## SeTaTe (P3m1), freestanding sheet, 2L
rev-vdW-DF2 results
remark: doubtful
work function: 4.8 eV

## Ti2Ta5Nb (I4/mmm), neutral Ta vacancy (next to 8 Ta), 32-atom cell
HISS results
density of states within about 0.4 eV of the Fermi level: 1.091 states/eV per atom

## ClIOPb₂ (C2/m), nitrogen substitutional on oxygen (N_O), 1 in every 6 substituted
DFT-HSE06 results
remark: doubtful
calculated widest gap near the Fermi level: 1.385 eV

## GaSb (R3̄m), (101̄1)-oriented surface, d_slab = 11.1 Å
HSE12s results
remark: doubtful: it includes the strain energy of another functional's geometry
surface energy: 1.0 J/m²